With r²SCAN, we obtain for Pd$_2$Ag$_6$Au$_3$ (space group P$\bar{1}$) a N(E$_F$) of 0.28 per eV per atom. With r²SCAN, we obtain for CrNi$_{14}$Ge (space group P4/mmm) a N(E$_F$) of 1.06 per eV per atom. With r²SCAN, we obtain for VNiSi (space group P2$_1$/m) a N(E$_F$) of 0.53 per eV per atom. With r²SCAN, we obtain for SrCoPdGe2 (space group I-4m2) a N(E$_F$) of 0.36 per eV per atom.